First-principles data

Q: What does PET-OMat-S (machine-learned potential) give for GaLiNiPt (space group F-43m) (remark: without LO-TO splitting)?
A: The highest zone-center phonon is 441 cm⁻¹.